DFT results

Calculations on a surface Co atom (bonded to 9 Co, and to As of the adsorbate; 0.1 Å above the adsorbate-free surface's top heavy atom) beside intact adsorbed AsH3 on bare Co(0001) surface (surface coverage 1.19 nm⁻²) with PBEsol ΔSCF on r2SCAN+rVV10 geometries (remark: its lab check passed, but had no case like this; at best metastable, as a reacted form is lower; about the mean of a spin-split line) yield a core-level Co 2p3/2 binding-energy shift (relative to the substrate's own line) of -0.06 eV.